Simulation summary

Sr₂CuZn₃Sn₄ (P4̄m2) was studied in r2SCAN, where its ε2 at 0.5 eV excluding the intraband (Drude) term equals 64, its ε2 at 0.75 eV excluding the intraband (Drude) term equals 25, its ε2 at 1 eV excluding the intraband (Drude) term equals 17, its ε2 at 1.25 eV excluding the intraband (Drude) term equals 12, its ε2 at 1.5 eV excluding the intraband (Drude) term equals 14 and its ε2 at 2 eV excluding the intraband (Drude) term equals 20.
Within r2SCAN, Pd₂Pt₂Cu₃ (C2/m) is found to have a worst-axis resistivity scaling figure of merit ρ0 × λ of 13.9 ×10⁻¹⁶ Ω m².
La₆Ge₂Bi₃Te (C2/m) was studied in r2SCAN+rVV10, where its calculated energy band gap equals 0.0 eV.
Within r2SCAN+rVV10, Au₂SeBr₃ (P1̄) is found to have a hole effective mass at 5° from [011] of 0.37 m₀, a hole effective mass at 25° from [111̄] of 1.4 m₀ and an effective mass of holes at 27° to the a-axis of 2.1 m₀.
Rb2OsCl5F (I4mm) was studied in r2SCAN+rVV10, where its absolute local spin moment on Os including SOC equals 0.88 μB.
Within r2SCAN, VIr7 (Fm-3m) is found to have a magnetic moment of 0.1 Bohr magnetons per atom.
Sc4SiPSe2 (P2/m) was studied in r2SCAN, where its elastic constant C46 equals 15.7 GPa.
KHg₂PdBr₈ (P1̄) was studied in HSE06, where its calculated energy band gap equals 1.5 eV.
Within r2SCAN, Cr₃RuN (Pm3̄m) is found to have an EFG tensor eigenvalue Vzz for Cr of -4.42 ×10²¹ V/m², a Cr quadrupolar asymmetry parameter ηQ of 0.20, a Cr quadrupolar coupling magnitude of 16.0 MHz, a position of the highest-frequency peak in the chromium NQR spectrum of 8.07 MHz, an EFG tensor eigenvalue Vzz for Ru of -0.78 ×10²¹ V/m² and a Ru quadrupolar asymmetry parameter ηQ of 0.00.
Within r2SCAN+rVV10, AcMg₃Sb₃ (R3̄) is found to have an average Bader volume of Ac of 28.1 Å^3, an average Bader volume of Mg of 7.8 Å^3 and an average Bader volume of Sb of 57.4 Å^3.
CaMg₅ (Cmmm) was studied in r2SCAN, where its elastic constant C44 equals 25.6 GPa, its elastic constant C55 equals 21.7 GPa and its elastic constant C66 equals 35.6 GPa.
ZnTiNb2O8 (P2) was studied in r2SCAN, where its elastic constant C44 equals 53.4 GPa, its elastic constant C55 equals 89.6 GPa, its elastic constant C66 equals 41.2 GPa, its elastic constant C15 equals 0.8 GPa, its elastic constant C25 equals -11.5 GPa and its elastic constant C35 equals -0.1 GPa.